Calculated properties

B on Mg's site next to Sc on Mg's site in MgO (Fm-3m) (charge +1, spin 1/2, about Cs symmetry, nucleus: O with 1 B at 1.53 Å and 5 Mg at 2.09 to 2.40 Å, 1.53 Å from the atom with the most spin, mean of 2 alike) was studied in HSE06, where its ¹⁷O Fermi contact term equals -58.7 MHz, its A_dip(¹⁷O) (A∥ = A_iso + 2A_dip) equals -6.01 MHz, its eQV_zz/h at the ¹⁷O nucleus equals -4.30 MHz, its nuclear quadrupole coupling asymmetry η equals 0.06, its N↑ − N↓ in the atom's Voronoi cell equals 0.043 electrons and its integrated s spin density inside the atomic PAW sphere equals 0.006 electrons.

Al(CH3)3Cl* → Al(CH3)3* + Cl* on Ni(111) was studied in r2SCAN+rVV10//rev-vdW-DF2 (remark: the same calculation in rev-vdW-DF2 missed its lab check; a bond is so stretched that an adsorbate may be little more than its pieces; further bonds break past the saddle), where its Ea from the adsorbed reactant equals 0.09 eV.